Calculated properties

- Tl2Te3 (dithallium tritelluride) (space group No. 9): DFT (PBE) computed minimum direct band gap 0.64 eV; vs measured: Tl2Te3 (C2/c): band gap 0.7 eV